First-principles data

Within PBEsol on HSE06 geometries, the phosphorus–hydrogen complex (P_Si–H_i) in tetragonal HfSiO4 (hafnium orthosilicate) (I41/amd, tetragonal) (charge -1, spin 1/2, about C1 symmetry, nucleus: O with 1 Si at 1.63 Å and 2 Hf at 2.12 to 2.27 Å, 3.17 Å from the atom with the most spin) (remark: this charge is never the stable one) is found to have an isotropic ¹⁷O hyperfine constant A_iso of -19.7 MHz, an A_dip(¹⁷O) (A∥ = A_iso + 2A_dip) of -3.00 MHz and a net spin within the atom's Voronoi cell of 0.030 electrons.
Within r2SCAN on HSE06 geometries, a beryllium atom occupying a carbon lattice site (BeC) in 4H-carborundum (4H polytype, charge +3, spin 1/2, on the quasi-cubic site of C, about C1 symmetry, nucleus: C with 4 Si at 1.85 to 1.89 Å, 1.85 Å from the atom with the most spin) (remark: in a test radical the isotropic part was over 25% off the all-electron value) is found to have an A_iso(¹³C) of 23.0 MHz and a dipolar ¹³C hyperfine coupling constant T (A∥ = a_iso + 2T) of 4.21 MHz.
solution-phase oxidation of the Ge-Ge linkage of GeH(OH)2-GeH3 (a molecular cluster representing germanium) by H2O2 together with HF in water (stepwise oxidation by 1 molar preassociated etchant with 3 added explicit waters) was studied in r2SCAN-D4/SMD//B3LYP-D4 (remark: this method missed its lab check; the change with temperature is unreliable; ωB97M-V's barriers for Ge and SiGe are far above those from measured etch rates), where its common logarithm of the transition-state theory (TST) rate per bond per second with 1 molar pre-associated etchant at 80 °C equals -2.5.
An O atom (bonded to 2 Ga and 2 Zn at 1.90 to 2.03 Å) in amorphous In-Ga-Zn-O (In:Ga:Zn = 2:1:3) (melt-quench model no. 7, without defects) was studied in DFT-r2SCAN (remark: such values missed their lab check; a learned potential made the glass), where its C_Q(¹⁷O) equals -1.09 MHz and its EFG asymmetry parameter η equals 0.83.
The calcium–scandium complex (CaAl–ScAl) in AlN (aluminium nitride) (charge 0, spin 1/2, about C1 symmetry, nucleus: Al with 4 N at 1.85 to 1.90 Å, 1.9 Å from the atom with the most spin) was studied in r2SCAN on HSE06 geometries, where its quadrupole coupling constant C_Q(²⁷Al) equals 5.55 MHz and its net spin within the atom's Voronoi cell equals -0.006 electrons.
the oxygen vacancy with 2 neighboring O replaced by 2 N near the interface between amorphous SiO2 and amorphous InGaZnO4 (model 2) (at a depth of 0.5 Å in amorphous InGaZnO4 from interface 2) was studied in DFT-r2SCAN (remark: one site in one model; the glass itself may hold the carrier; involves a charge at which two N have bonded as N2 or its anion; the defect moves or rebonds away from this site; includes a wider rearrangement of the stack; an unsure charge correction; the same calculation in HSE06 missed its lab check), where its E(+5/0) − E_V, with E_V of amorphous InGaZnO4 equals 0.88 eV.
Within DFT-r2SCAN, an H atom (neighbours Zn at 1.72 Å (which has 3 O), In at 1.84 Å (4 O); nearest O at 2.89 and 2.90 Å) at an O vacancy holding two H (charge 0; as two H on metals; the missing O was bonded to 1 In, 1 Ga and 1 Zn; nearest metals Ga at 1.7 Å, Zn at 2.0 Å, In at 2.6 Å, Zn at 3.0 Å and In at 3.6 Å) in InGaZnO4 (amorphous, low density, 5.24 g/cm³) (remark: such values missed their lab check, which had only other elements; a learned potential made the glass; includes a lasting rearrangement of the glass) is found to have a ²H C_Q of 0.064 MHz and an EFG asymmetry parameter η of 0.30.
the ligand-exchange pathway from MoOF4 + BCl3 to MoOClF3 + BCl2F in the gas phase was studied in PW6B95-D3(BJ)//ωB97X-D3(BJ) (remark: not checked against measurements), where its enthalpy of the singlet transition state for step 2 of 2 relative to the separated reactants at 298 K equals 8.0 kJ mol⁻¹.
Within HISS, the fluorine-on-oxygen substitutional defect in amorphous indium-gallium-zinc oxide (In:Ga:Zn molar ratio of 1:2:1) (averaged over sites) (remark: a learned potential made the glass; not checked against measurements; the sites that gave a value needn't be typical) is found to have a Fermi level, counted upwards from the conduction band minimum, at which the ion takes two electrons and parts into a neutral O vacancy and a distant ion (charge +1) of 0.22 eV.
a free-standing (001) film of 6 cation layers cut from monoclinic (P21/c) Hf0.5Zr0.5O2 (Hf and Zr in alternate planes, 2×1 cell, bare, doped with 2 Ga for Hf and 1 O vacancy per 53 Å² cell, dopants in the middle layers) was studied in PBEsol on r2SCAN+rVV10 geometries (remark: not checked against measurements; the doped film is only metastable), where its ΔE_sol per Ga, β-Ga2O3 → m-HfO2 equals 0.804 eV per Ga.
V dissolved in trigonal Al3Ni2 (P-3m1, trigonal) (Δμ_i ≤ 0 and vacancy E_f ≥ 0 as the only bounds on the rich limits, no limits from other compounds) was studied in RPBE on r2SCAN geometries (remark: the same calculation in r2SCAN missed its lab check; this route is in doubt), where its equilibrium activation energy Q for diffusion via Ni vacancies in the Ni-rich limit, measured from its lowest-energy site equals 5.56 eV, its equilibrium activation energy for diffusion by the Al vacancy mechanism, relative to its most stable site (Ni-rich limit) equals 2.32 eV, its equilibrium activation energy for diffusion by the Ni vacancy mechanism, relative to its most stable site (Al-rich limit) equals 1.99 eV and its equilibrium activation energy Q for diffusion via Al vacancies in the Al-rich limit, measured from its lowest-energy site equals 3.72 eV.
Within DFT-r2SCAN, yttrium diffusion via vacancies in orthorhombic ZrSi2 (zirconium disilicide) (Cmcm, orthorhombic) (substitutional on the Zr site, bound to V_Zr, lattice parameters c < a < b) (remark: this method missed its lab check) is found to have an E_a for diffusion at constant c_v of 4.96 eV.